Calculated properties

Formula & Symmetry & System & Functional & Remark & Substitutional energy [eV] \\
\hline
PtPd6Au intermetallic & P4/mmm, no. 123 & copper on the platinum site (Cu_Pt), 1 in 4 & DFT-HSE06 & doubtful: it includes the strain energy of another functional's geometry & -0.5 \\
calcium iridium platinum silicide (CaIrPtSi2) & Cmme, no. 67 & ruthenium on the iridium site (Ru_Ir), 1 in 6 & DFT-PBEsol & - & 0.5 \\
ordered ZnSiAs1.5Sb0.5 & C2, no. 5 & bismuth on the antimony site (Bi_Sb), 1 in 4 & DFT-r2SCAN & - & 0.6 \\
titanium molybdenum telluride (TiMoTe4) & P-3m1, no. 164 & arsenic on the tellurium site (As_Te) (site 1 of 4), 1 in 24 & r2SCAN+rVV10 & - & 0.7 \\
MgAgSe2O6 & C2/m & Bi substituting for Se, 1 in 6 & DFT-HSE06 & doubtful: the cell isn't fully relaxed & 0.8 \\
rhombohedral BaBiO3 & R-3 & Ir substituting for Bi (site 2 of 2), 1 in 8 & DFT-PBEsol & - & 1.1 \\
ordered Hf0.75Zr0.25O2 & Pm, no. 6 & phosphorus on the oxygen site (P_O) (site 2 of 8), 1 in 16 & DFT-HSE06 & doubtful: it includes the strain energy of another functional's geometry & 8.2 \\
L12 MnPt3 & Pm-3m & Li substituting for Pt, 1 in 24 & DFT-r2SCAN & doubtful: it includes the strain energy of another functional's geometry & -0.3 \\
TiCr2 intermetallic & Fd-3m, no. 227 & calcium on the titanium site (Ca_Ti), 1 in 8 & AM05 & doubtful: it includes the strain energy of another functional's geometry & 4.0 \\
NbW7 & P4/mmm & Cr substituting for Nb, 1 in 4 & TM & doubtful: it includes the strain energy of another functional's geometry & 0.8 \\
chalcopyrite CdGeP2 & I-42d & Cu substituting for Ge, 1 in 10 & DFT-HSE06 & doubtful: it includes the strain energy of another functional's geometry & 2.8 \\
Ni4AgIn intermetallic & F-43m, no. 216 & gold on the nickel site (Au_Ni), 1 in 16 & DFT-PBEsol & not the ground state; doubtful & 0.3 \\